Q: What does HSE give for V_O + H near the interface of a-HfO₂ on a-In₂O₃ (0.0 Å into the amorphous HfO2 from interface 1) (remark: one site in one model; a lower structure may be missing; the passivant doesn't stay bonded at the defect; includes a wider rearrangement of the stack; its depth differs with its charge; not checked against measurements)?
A: The H dissociation energy to interstitial H 5.4 Å into a-HfO₂, E_F at the VBM of a-In₂O₃ is 0.59 eV and the binding energy relative to interstitial H 5.4 Å into amorphous HfO₂, bound positive, Fermi level at the amorphous In₂O₃ conduction band edge is 0.59 eV.

Q: What does CCSD(T)//PBE0-D3(BJ) give for the gas-phase reaction In(OiPr)3 → InH(OiPr)2 + Me2CO (remark: not checked against measurements)?
A: The one-step activation enthalpy at 298 K is 125.4 kJ/mol.